DFT results

formula	space group	system	method	remark	formation energy [eV]
Mn5B3	Fmmm	neutral B vacancy (10-fold site), 32-atom cell, Mn-rich	r²SCAN	-	1.9
hexagonal Sc-Hf-Zn compound Sc2HfZn6	P6/mmm	neutral Sc antisite on the Zn site, 27-atom cell, from the pure elements	HSE06	doubtful: it includes the strain energy of another functional's geometry	1.4
triclinic hafnium zirconium titanium selenide Hf2ZrTiSe8	P1	neutral Se vacancy (site 6 of 8), 24-atom cell, from the pure elements	HSE06+D3(BJ)	doubtful: it includes the strain energy of another functional's geometry	3.4
orthorhombic W-Mo-Rh-Co compound WMoRh2Co4	Amm2	neutral Rh antisite on the W site, 32-atom cell, from the pure elements	SevenNet-l3i5 (machine-learned potential)	-	0.7